Compound & Space group & Case & Theory & Calculated E$_{gap}$ [eV] \\
\hline
ZnMg$_{3}$O$_{4}$ & Cmmm & under uniaxial strain of -1.6% in the [010] direction & HSE06@PBE & 5.02 \\
BiFePb$_{2}$O$_{6}$ & P4/mmm & - & GGA-PBE & 0.00 \\
GeI$_{2}$ (germanium(II) iodide) & - & ultrathin sheet & HSE06 & 2.81 \\
AuScSi & P-6m2 & - & WC & 0.00 \\